DFT results

PBEsol on r²SCAN geometries run on hexagonal VN (No. 187), Nb dissolved, chemical potentials bounded by the elemental phases or spontaneous vacancy formation, competing compounds not considered (remark: the same calculation in r2SCAN missed its lab check) finished: equilibrium activation energy of diffusion by V vacancies, from its most stable site (V-rich) = 7.20 eV, equilibrium activation energy of diffusion by V vacancies, from its most stable site (N-rich) = 4.45 eV
optB86b-vdW on r²SCAN geometries run on trigonal V₂N (No. 162), Ge dissolved, chemical potentials bounded by the elemental phases or spontaneous vacancy formation, competing compounds not considered (remark: the same calculation in r2SCAN missed its lab check; this route is in doubt) finished: equilibrium activation energy of diffusion by V vacancies, from its most stable site (V-rich) = 5.34 eV, equilibrium activation energy of diffusion by V vacancies, from its most stable site (N-rich) = 3.43 eV